Pt2Ag7Au2 (C2/m) was studied in DFT (r2SCAN), where its 5d orbital population per Pt atom (occupied states) equals 9.3, its mean energy of the filled platinum 5d states measured from the Fermi level equals -2.33 eV, its 4d orbital population per Ag atom (occupied states) equals 9.9, its mean energy of the filled silver 4d states measured from the Fermi level equals -4.43 eV, its 5d orbital population per Au atom (occupied states) equals 9.8 and its mean energy of the filled gold 5d states measured from the Fermi level equals -4.46 eV.
Within DFT (r2SCAN), Sc7GeS5 (Cmcm) is found to have a 3p orbital population per S atom (occupied states) of 4.7 and a mean energy of the filled sulfur 3p states measured from the Fermi level of -5.53 eV.
Within DFT (r2SCAN), Pb2B2O5 (P1) is found to have a 2p orbital population per O atom (occupied states) of 4.9 and a centroid of the occupied O 2p PDOS (E_VBM = 0) of -3.25 eV.
Within DFT (r2SCAN), Mg8Au2Ga (C2/m) is found to have a 5d orbital population per Au atom (occupied states) of 9.8, a mean energy of the filled gold 5d states measured from the Fermi level of -5.34 eV, a 4s orbital population per Ga atom (occupied states) of 1.7, a mean energy of the filled gallium 4s states measured from the Fermi level of -6.38 eV, a 4p orbital population per Ga atom (occupied states) of 3.9 and a mean energy of the filled gallium 4p states measured from the Fermi level of -2.40 eV.
Within DFT (r2SCAN), HfCr2CP (Cmcm) is found to have a 5d orbital population per Hf atom (occupied states) of 2.9, a 3d orbital population per Cr atom (occupied states) of 5.3, a mean energy of the filled chromium 3d states measured from the Fermi level of -2.69 eV, a 2p orbital population per C atom (occupied states) of 3.3, a mean energy of the filled carbon 2p states measured from the Fermi level of -4.26 eV and a 3p orbital population per P atom (occupied states) of 3.6.
Within r²SCAN+U, Ti4O5 (I4/m) is found to have a 3d orbital population per Ti atom (occupied states) of 2.4, a centroid of the occupied Ti 3d PDOS (E_VBM = 0) of -3.08 eV, a 2p orbital population per O atom (occupied states) of 5.0 and a centroid of the occupied O 2p PDOS (E_VBM = 0) of -5.99 eV.
Tl2CaPaTe4 (P2/m) was studied in r²SCAN+rVV10, where its 6s orbital population per Tl atom (occupied states) equals 1.9, its centroid of the occupied Tl 6s PDOS (E_VBM = 0) equals -5.64 eV, its 6p orbital population per Tl atom (occupied states) equals 1.0, its 6d orbital population per Pa atom (occupied states) equals 2.6, its 5f orbital population per Pa atom (occupied states) equals 1.8 and its centroid of the occupied Pa 5f PDOS (E_VBM = 0) equals -1.30 eV.
Within DFT (r2SCAN), HfPd4Au2 (P1) is found to have a 5d orbital population per Hf atom (occupied states) of 2.7, a mean energy of the filled hafnium 5d states measured from the Fermi level of -3.50 eV, a 4d orbital population per Pd atom (occupied states) of 9.3, a mean energy of the filled palladium 4d states measured from the Fermi level of -2.87 eV, a 5d orbital population per Au atom (occupied states) of 9.6 and a mean energy of the filled gold 5d states measured from the Fermi level of -4.72 eV.
LaSiBi (Cmcm) was studied in r²SCAN+rVV10, where its 5d orbital population per La atom (occupied states) equals 2.2, its 4f orbital population per La atom (occupied states) equals 0.2, its mean energy of the filled lanthanum 4f states measured from the Fermi level equals -1.46 eV, its 3p orbital population per Si atom (occupied states) equals 2.7, its 6s orbital population per Bi atom (occupied states) equals 1.7 and its mean energy of the filled bismuth 6s states measured from the Fermi level equals -10.63 eV.
Ba4PdTi2O10 (Cmce) was studied in DFT (r2SCAN), where its 2p orbital population per O atom (occupied states) equals 5.1 and its centroid of the occupied O 2p PDOS (E_VBM = 0) equals -2.16 eV.
Within DFT (r2SCAN), τ-boride Ta2Co21B6 is found to have a 5d orbital population per Ta atom (occupied states) of 4.0, a mean energy of the filled tantalum 5d states measured from the Fermi level of -3.25 eV, a 3d orbital population per Co atom (occupied states) of 7.8, a mean energy of the filled cobalt 3d states measured from the Fermi level of -2.57 eV, a 2p orbital population per B atom (occupied states) of 2.9 and a mean energy of the filled boron 2p states measured from the Fermi level of -4.66 eV.
Within r²SCAN+rVV10, Ra3USe7 (Imm2) is found to have a 6d orbital population per U atom (occupied states) of 2.4, a 5f orbital population per U atom (occupied states) of 2.9, a centroid of the occupied U 5f PDOS (E_VBM = 0) of -0.75 eV, a 4p orbital population per Se atom (occupied states) of 4.8 and a centroid of the occupied Se 4p PDOS (E_VBM = 0) of -2.45 eV.
Within DFT (r2SCAN), Y2CuAu3Ga4 (P-4m2) is found to have a 4s orbital population per Ga atom (occupied states) of 1.2, a mean energy of the filled gallium 4s states measured from the Fermi level of -6.86 eV, a 4p orbital population per Ga atom (occupied states) of 2.5 and a mean energy of the filled gallium 4p states measured from the Fermi level of -3.28 eV.
Bi2Ge3Te6 (R-3m) was studied in r²SCAN+rVV10, where its 5s orbital population per Te atom (occupied states) equals 1.8, its centroid of the occupied Te 5s PDOS (E_VBM = 0) equals -11.10 eV, its 5p orbital population per Te atom (occupied states) equals 4.2 and its centroid of the occupied Te 5p PDOS (E_VBM = 0) equals -2.63 eV.
bcc Fe (Im-3m) was studied in DFT (r2SCAN), where its 3d orbital population per Fe atom (occupied states) equals 6.8 and its mean energy of the filled iron 3d states measured from the Fermi level equals -2.33 eV.
Within r²SCAN+rVV10, Cs2LiTaSe4 (Fddd) is found to have a 5p orbital population per Cs atom (occupied states) of 6.0, a centroid of the occupied Cs 5p PDOS (E_VBM = 0) of -7.68 eV, a 5d orbital population per Ta atom (occupied states) of 3.7, a 4p orbital population per Se atom (occupied states) of 4.8 and a centroid of the occupied Se 4p PDOS (E_VBM = 0) of -1.47 eV.
Ca2ScF7 (P2_1/c) was studied in DFT (r2SCAN), where its 3d orbital population per Sc atom (occupied states) equals 1.0, its centroid of the occupied Sc 3d PDOS (E_VBM = 0) equals -2.24 eV, its 2p orbital population per F atom (occupied states) equals 5.7 and its centroid of the occupied F 2p PDOS (E_VBM = 0) equals -1.46 eV.
double perovskite NaNd2IrO6 was studied in DFT (r2SCAN), where its 5d orbital population per Nd atom (occupied states) equals 1.2, its centroid of the occupied Nd 5d PDOS (E_VBM = 0) equals -3.90 eV, its 5d orbital population per Ir atom (occupied states) equals 6.3, its centroid of the occupied Ir 5d PDOS (E_VBM = 0) equals -4.56 eV, its 2p orbital population per O atom (occupied states) equals 4.9 and its centroid of the occupied O 2p PDOS (E_VBM = 0) equals -3.45 eV.
Sr2FeCrAsO3 (P4/nmm) was studied in DFT (r2SCAN), where its 3d orbital population per Fe atom (occupied states) equals 6.7, its centroid of the occupied Fe 3d PDOS (E_VBM = 0) equals -2.97 eV, its 3d orbital population per Cr atom (occupied states) equals 4.2, its centroid of the occupied Cr 3d PDOS (E_VBM = 0) equals -2.87 eV, its 4s orbital population per As atom (occupied states) equals 1.7 and its centroid of the occupied As 4s PDOS (E_VBM = 0) equals -11.48 eV.
Ba4PbZr3O12 (Im-3m) was studied in DFT (r2SCAN), where its 4d orbital population per Zr atom (occupied states) equals 1.9, its centroid of the occupied Zr 4d PDOS (E_VBM = 0) equals -2.61 eV, its 2p orbital population per O atom (occupied states) equals 5.1 and its centroid of the occupied O 2p PDOS (E_VBM = 0) equals -1.59 eV.
Cu2ScAlO4 (P-3m1) was studied in DFT (r2SCAN), where its 2p orbital population per O atom (occupied states) equals 5.1 and its centroid of the occupied O 2p PDOS (E_VBM = 0) equals -4.65 eV.
Within DFT (r2SCAN), Ca2LuTaO6 (P2_1/c) is found to have a 5d orbital population per Lu atom (occupied states) of 1.3, a centroid of the occupied Lu 5d PDOS (E_VBM = 0) of -2.56 eV, a 4f orbital population per Lu atom (occupied states) of 14, a centroid of the occupied Lu 4f PDOS (E_VBM = 0) of -1.26 eV, a 5d orbital population per Ta atom (occupied states) of 2.4 and a centroid of the occupied Ta 5d PDOS (E_VBM = 0) of -3.45 eV.
Within DFT (r2SCAN), YbCu2 (Imma) is found to have a 5d orbital population per Yb atom (occupied states) of 2.1, a mean energy of the filled ytterbium 5d states measured from the Fermi level of -2.85 eV, a 4f orbital population per Yb atom (occupied states) of 13.7, a mean energy of the filled ytterbium 4f states measured from the Fermi level of -0.35 eV, a 3d orbital population per Cu atom (occupied states) of 9.7 and a mean energy of the filled copper 3d states measured from the Fermi level of -3.15 eV.
Within DFT (r2SCAN), Sc3Ni8Al (R3m) is found to have a 3d orbital population per Sc atom (occupied states) of 2.0, a mean energy of the filled scandium 3d states measured from the Fermi level of -2.46 eV, a 3d orbital population per Ni atom (occupied states) of 8.9, a mean energy of the filled nickel 3d states measured from the Fermi level of -2.11 eV, a 3p orbital population per Al atom (occupied states) of 2.5 and a mean energy of the filled aluminum 3p states measured from the Fermi level of -3.81 eV.
CsTlTeSe3 (Cmcm) was studied in r²SCAN+rVV10, where its 5p orbital population per Cs atom (occupied states) equals 6.0, its centroid of the occupied Cs 5p PDOS (E_VBM = 0) equals -8.60 eV, its 6s orbital population per Tl atom (occupied states) equals 2.0, its centroid of the occupied Tl 6s PDOS (E_VBM = 0) equals -4.58 eV, its 6p orbital population per Tl atom (occupied states) equals 1.0 and its 5s orbital population per Te atom (occupied states) equals 1.8.
Pb4Fe3O8Cl (P4/mmm) was studied in r²SCAN+U, where its 2p orbital population per O atom (occupied states) equals 5.1, its centroid of the occupied O 2p PDOS (E_VBM = 0) equals -2.73 eV, its 3p orbital population per Cl atom (occupied states) equals 5.5 and its centroid of the occupied Cl 3p PDOS (E_VBM = 0) equals -2.15 eV.
Sc3PtSn3 (C2/m) was studied in DFT (r2SCAN), where its 3d orbital population per Sc atom (occupied states) equals 1.9, its mean energy of the filled scandium 3d states measured from the Fermi level equals -1.72 eV, its 5d orbital population per Pt atom (occupied states) equals 9.0, its mean energy of the filled platinum 5d states measured from the Fermi level equals -3.87 eV, its 5s orbital population per Sn atom (occupied states) equals 1.4 and its mean energy of the filled tin 5s states measured from the Fermi level equals -7.84 eV.
Within DFT (r2SCAN), MgTiPtCu (F-43m) is found to have a 3d orbital population per Ti atom (occupied states) of 3.0, a mean energy of the filled titanium 3d states measured from the Fermi level of -2.16 eV, a 5d orbital population per Pt atom (occupied states) of 9.1, a mean energy of the filled platinum 5d states measured from the Fermi level of -4.01 eV, a 3d orbital population per Cu atom (occupied states) of 9.7 and a mean energy of the filled copper 3d states measured from the Fermi level of -3.20 eV.
Ni4IrCu3 (P2/c) was studied in DFT (r2SCAN), where its 3d orbital population per Ni atom (occupied states) equals 8.8, its mean energy of the filled nickel 3d states measured from the Fermi level equals -2.00 eV, its 5d orbital population per Ir atom (occupied states) equals 8.2, its mean energy of the filled iridium 5d states measured from the Fermi level equals -3.31 eV, its 3d orbital population per Cu atom (occupied states) equals 9.7 and its mean energy of the filled copper 3d states measured from the Fermi level equals -3.05 eV.
Within r²SCAN+rVV10, PrAs (Fm-3m) is found to have a 5d orbital population per Pr atom (occupied states) of 2.0, a 4s orbital population per As atom (occupied states) of 1.5, a mean energy of the filled arsenic 4s states measured from the Fermi level of -9.93 eV, a 4p orbital population per As atom (occupied states) of 3.9 and a mean energy of the filled arsenic 4p states measured from the Fermi level of -1.89 eV.
FeAsP (Pmn2_1) was studied in DFT (r2SCAN), where its 3d orbital population per Fe atom (occupied states) equals 7.0, its centroid of the occupied Fe 3d PDOS (E_VBM = 0) equals -1.64 eV, its 4s orbital population per As atom (occupied states) equals 1.7, its centroid of the occupied As 4s PDOS (E_VBM = 0) equals -10.96 eV, its 4p orbital population per As atom (occupied states) equals 3.4 and its centroid of the occupied As 4p PDOS (E_VBM = 0) equals -3.76 eV.
Ba2Rh4Sn3Sb (P-4m2) was studied in DFT (r2SCAN), where its 5p orbital population per Ba atom (occupied states) equals 6.0, its mean energy of the filled barium 5p states measured from the Fermi level equals -13.32 eV, its 4d orbital population per Rh atom (occupied states) equals 8.6, its mean energy of the filled rhodium 4d states measured from the Fermi level equals -2.25 eV, its 5s orbital population per Sn atom (occupied states) equals 1.5 and its mean energy of the filled tin 5s states measured from the Fermi level equals -7.65 eV.